First-principles data

Mo₂LiK₃O₈ (space group P-3m1, trigonal); r²SCAN; average QTAIM charge of K 0.87 e; average QTAIM charge of Li 0.93 e; average QTAIM charge of Mo 2.65 e; average QTAIM charge of O -1.10 e
Bi₂Pd₆Ca (space group P-3m1, trigonal); r²SCAN; average QTAIM charge of Ca 1.39 e; average QTAIM charge of Pd -0.33 e; average QTAIM charge of Bi 0.30 e
CdCu₂GeTeSe₃ (space group Cm, monoclinic); r²SCAN+rVV10; average QTAIM charge of Cu 0.37 e; average QTAIM charge of Cd 0.74 e; average QTAIM charge of Ge 0.82 e; average QTAIM charge of Te -0.34 e; average QTAIM charge of Se -0.65 e
IrCoTiZr (space group F-43m, cubic); r²SCAN; average QTAIM charge of Zr 1.61 e; average QTAIM charge of Ti 1.43 e; average QTAIM charge of Co -0.66 e; average QTAIM charge of Ir -2.37 e
MnMgP₂O₇ (space group P-1, triclinic); r²SCAN+U; average QTAIM charge of Mg 1.79 e; average QTAIM charge of Mn 1.61 e; average QTAIM charge of P 3.88 e; average QTAIM charge of O -1.59 e
PbTh₇ (space group Fm-3m, cubic); r²SCAN; average QTAIM charge of Th 0.20 e; average QTAIM charge of Pb -1.37 e
Y3RuIn3Ge2 (space group P-62m); r²SCAN; average QTAIM charge of Y 1.63 e; average QTAIM charge of Ru -1.38 e; average QTAIM charge of In -0.09 e; average QTAIM charge of Ge -1.63 e
Ir₃Mo (space group Pmmn, orthorhombic); r²SCAN; average QTAIM charge of Mo 1.19 e; average QTAIM charge of Ir -0.40 e